Simulation summary

Ru2CoAl4 intermetallic (space group R-3m, no. 166) by GGA-PBEsol -> density of states within about 0.2 eV of the Fermi level 0.508 states/eV per atom, shear modulus (Hill average) 65.48 GPa, Young's modulus (Hill average) 173.8 GPa, elastic constant C11 272.4 GPa, elastic constant C12 126.0 GPa, elastic constant C13 108.2 GPa
Y3Mg4Al2 intermetallic (space group C2/m, no. 12) by HSE (remark: without LO-TO splitting) -> highest zone-center phonon 297 cm⁻¹
TiPt2Al4 intermetallic (space group R-3m, no. 166) by r²SCAN -> density of states within about 0.2 eV of the Fermi level 0.509 states/eV per atom, spin polarisation near the Fermi level 63.43 %, largest spin moment on one atom 0.727 μB
Li3SbS4 (space group I4/mmm), at 4.5 GPa by EV93 (remark: doubtful: the average over energy may be far from the value at the Fermi level itself, and can even change the other way) -> density of states within about 0.2 eV of the Fermi level 0.453 states/eV per atom
Ca5In (space group C2/m) by GGA-PBEsol -> volume 35.8 Å³ per atom
Si3GeC6 (space group Cm, no. 8) by HSE -> theoretical band gap 1.25 eV
MoRh6Sn intermetallic (space group P4/mmm, no. 123), +2% biaxial strain in the (001) plane by r²SCAN -> density of states within about 0.2 eV of the Fermi level 0.628 states/eV per atom, energy relative to the unstrained cell 13.22 meV/atom, mean in-plane stress, positive in tension 7.125 GPa
Ta5WV4 intermetallic (space group P4/mmm, no. 123) by GGA-PBEsol (remark: without LO-TO splitting) -> highest zone-center phonon 243 cm⁻¹
C4H6N4O3S2 (space group P-1, no. 2) by HSE06+D3(BJ) -> theoretical smallest direct gap 4.580 eV, hole mass (harmonic mean over directions) 6.912 m_e
FeNi2B (iron nickel boride) (space group Pnma, no. 62), +1% biaxial strain in the (001) plane by TM -> theoretical band gap 0.00 eV
Co2Ga2Ge (cobalt gallium germanide) (space group P-3m1, no. 164) by PET-OMat-S (machine-learned potential) -> bulk modulus 140 GPa
Ta2NbMo3 (space group I4/mmm), I4/mmm order with 67% unlike pairs by r²SCAN -> density of states within about 0.4 eV of the Fermi level 0.744 states/eV per atom, energy relative to the P4/mmm order 0.603 meV/atom
Cu2PtNiAl4 intermetallic (space group Fmm2, no. 42) by MACE-MPA-0 (machine-learned potential) -> formation energy -0.52 eV per atom
Zr2Si (dizirconium silicide) (space group P63/mmc, no. 194) by RPA@r2SCAN -> formation energy -0.60 eV per atom; vs expt.: Zr2Si (CuAl2 type, I4/mcm): formation enthalpy -50 kcal/mol (298 K)
Sc2PSe (space group Pmmn, no. 59) by PET-OMat-S (machine-learned potential) -> volume 19.7 Å³ per atom
KMgBiBr6 (space group P312), at 3 GPa by GGA-PBEsol -> electron effective mass 0.65 electron masses
Ta4CrW3N4 (tantalum chromium tungsten nitride) (space group I4mm, no. 107), +3% biaxial strain in the (001) plane by v2-sregTM -> density of states within about 0.4 eV of the Fermi level 0.337 states/eV per atom
Ca4SnTe5 (calcium tin telluride) (space group I4/mmm, no. 139), at 1.5 GPa by TASK -> theoretical band gap 1.17 eV
Bi2SbS (space group R-3m, no. 166) by N12 (remark: doubtful) -> density of states within about 0.2 eV of the Fermi level 0.534 states/eV per atom, mean Fermi velocity 8.698 10⁵ m/s
SnWSSe3 (space group Pm, no. 6) by rVV10 -> density of states within about 0.2 eV of the Fermi level 0.235 states/eV per atom
C4Cl6 (space group C2/m), at 6 GPa by PET-MAD-S 1.6+D3(BJ) (machine-learned potential) -> volume 17.0 Å³ per atom
Ga2Sb4P5As (space group P3m1, no. 156) by GGA-PBEsol -> density 4.445 g/cm³, mean distance to the nearest neighbour 2.497 Å, lattice constant a 3.803 Å, lattice constant c 25.54 Å, mean distance from the Sb site to its 4 nearest neighbours 2.804 Å
Cd3Zn3S2Se4 (space group P3m1) by GGA-PBEsol -> bulk modulus 61 GPa
FeGaO3 (gallium ferrite) (space group P63/mmc, no. 194) by GGA-PBEsol -> onset of strong absorption (10 per μm) 1.654 eV, reflectance at 589 nm 24.34 %, refractive index at 589 nm 2.599, extinction coefficient at 589 nm 0.888, refractive index at 193 nm 1.419, extinction coefficient at 193 nm 0.600
MnTcF6 (manganese technetium fluoride) (space group Fm-3m, no. 225), spins ferromagnetic by r²SCAN (remark: doubtful) -> electron effective mass 4.70 electron masses
Zr4Ti4CuAg3 (space group I4mm) by r²SCAN -> density of states within about 0.4 eV of the Fermi level 0.835 states/eV per atom
BaSrZrMnO6 (space group F-43m, no. 216), spins parallel by GGA-PBEsol -> largest spin moment on one atom 2.344 μB
Zr2InN MAX phase, +1.6% biaxial strain in the (0001) plane by mBEEF -> density of states within about 0.2 eV of the Fermi level 0.424 states/eV per atom
C3H5NTe2 (space group P-1, no. 2), at 1 GPa by evGW@r2SCAN -> theoretical smallest direct gap 4.123 eV
Mn2Zr3SiSn3 (space group P63/mcm, no. 193) by GGA-PBE -> largest spin moment on one atom 3.440 μB
MgPb2ZnSe4 (magnesium lead zinc selenide) (space group I-4, no. 82) by r²SCAN -> theoretical band gap 1.16 eV
ZrGe5As8 (space group I-4, no. 82) by PET-MAD-S 1.6 (machine-learned potential) -> formation energy 0.04 eV per atom